{"compound": "bare (111) face of copper", "system": "reaction HfCp(NMe2)3 → Hf(C5H5)(NMe2)2* + NMe2* (HfCp(NMe2)3 = (cyclopentadienyl)tris(dimethylamido)hafnium) at a full inhibitor layer of HCOOH (bound by HCOOH → CHO2* + ½ H2; 6.7 per nm²), less one molecule per cell,, supercell area 1.48 nm², p_gas = 10 Pa", "method": "transition-state theory on optB88-vdW//r2SCAN+rVV10", "remark": "not checked against measurements; the inhibitors move aside, over an unknown barrier; with estimated vibrations", "log10 of the rate constant of the reaction from the adsorbed state in s⁻¹ (250 °C)": 6.4}
{"compound": "hydrolysis of the Si–N bond in the silicon nitride cluster model Si(OH)3-N(SiH3)2 by water in aqueous solution", "system": "in neat water with 3 additional explicit waters, associative route", "method": "ωB97M-V/C-PCM//B3LYP-D4", "remark": "this method missed its lab check; the change with temperature is unreliable; ωB97M-V's Si-N barriers are far below those from measured etch rates", "log10 of the Eyring rate per bond in s⁻¹ (80 °C, in pure water)": -4.7, "log10 of the Eyring rate per bond in s⁻¹ (160 °C, in pure water)": -3.4}
{"compound": "F atom loss from gas-phase GeF2Cl2⁻ to give GeFCl2⁻", "method": "ωB97M-V//ωB97X-D3(BJ)", "remark": "not checked against measurements", "dissociation energy at 0 K [eV]": 3.15}
{"compound": "amorphous oxide with a metal composition of In:Ga:Zn = 3:1:2", "system": "O atom (bonded to 2 In and 1 Ga; 2.89 Å from the defect) at an O vacancy (charge +2; the missing O was bonded to 3 In and 1 Ga; nearest metals Ga at 2.2 Å, In at 2.3 Å, In at 2.4 Å, In at 2.5 Å and Zn at 3.2 Å)", "method": "HSE06 on r2SCAN geometries", "remark": "such values missed their lab check; a learned potential made the glass", "quadrupole coupling C_Q of ¹⁷O [MHz]": 4.08}
{"compound": "oxygen vacancy (V_O) close to the interface between amorphous Al2O3 and amorphous InGaZn4O7", "system": "3-coordinated site (all Al) in amorphous Al2O3, 2.1 Å away from interface 2", "method": "r2SCAN", "remark": "one site in one model; one charge is only metastable; a nearby site is lower; a lower state of another sort isn't counted; not converged with the cell's size; a lower structure may be missing; the same calculation in HSE06 missed its lab check", "transition level above valence band of amorphous InGaZn4O7 (+2/+1) [eV]": 2.61, "transition level above valence band of amorphous InGaZn4O7 (+2/0) [eV]": 1.97}
{"compound": "nitrogen–osmium neutral-atom pair in isolation", "system": "lowest state found, head-on (180° c.m. scattering), c.m. energies", "method": "scalar-relativistic LDA", "remark": "not checked against measurements", "distance of closest approach (at 300 eV) [Å]": 0.661, "distance of closest approach (at 1000 eV) [Å]": 0.4629, "distance of closest approach (at 3000 eV) [Å]": 0.3125}
{"compound": "amorphous ZrO2", "system": "reaction Zr-O + NH3 → Zr-NH2 + H-O of one molecule with one Zr-O bond, at one 2.03 Å bond picked for a low transition state, with the attacked Zr bonded to 7 O, and the leaving O to 3 Zr at angles of 106° and 110° to the bond", "method": "transition-state theory on r2SCAN+rVV10", "remark": "not checked against measurements; a learned potential made the glass; other bonds change too; the search is unsure in glasses with a metal; the attacked bond doesn't fully break; no tunnelling or back reaction", "log10 of the rate per bond in s⁻¹ (in equilibrium with the gas at 1 bar, 400 °C)": 2.9, "log10 of the rate per bond in s⁻¹ (in equilibrium with the gas at 1 bar, 900 °C)": 3.7}
{"compound": "Si-terminated HfSi(210) slab with CH3N adsorbed (bulk axes b < c < a)", "method": "rev-vdW-DF2", "shortest bond from adsorbate N to surface Si [Å]": 1.80, "shortest bond from adsorbate N to surface Hf [Å]": 2.20, "C-H bond length within the adsorbate [Å]": 1.10, "C-N bond length within the adsorbate [Å]": 1.48}